Crystal; System; Method; Remark; Total energy minus that of the AbBcA BaCcB-stacked structure [meV per unit cell]; Perpendicular distance between facing atomic planes of neighbouring layers [Å]
a bilayer of α-In2Se3 (fourfold side up) on α-In2Se3 (fourfold side down) midway between AbBcA BaCcB and AbBcA CbAaC stacking; at +2% biaxial strain, sites lettered from the bottom, anions in capitals; optB86b-vdW; "not checked against measurements; sensitive to the choice of valence shells"; 27.70; 3.027
bilayer of α-In2Se3-type Ga2S3 (fourfold side up) on α-In2Se3-type Ga2S3 (fourfold side down) midway between AbBcA BaCcB and AbBcA CbAaC stacking; stacking written from the bottom layer up, anion sites capitalized; optB86b-vdW; "not checked against measurements; sensitive to the choice of valence shells"; 15.72; 3.189